MgFeAs [P4/nmm, tetragonal] was studied in r²SCAN, where its shear modulus of elasticity equals 55 GPa and its modulus of elasticity equals 138 GPa.
Within r²SCAN, Cu<sub>2</sub>Zn<sub>2</sub>O<sub>3</sub> [P4<sub>2</sub>/nmc, tetragonal] is found to have a formation energy from the elements of -1.03 eV/atom.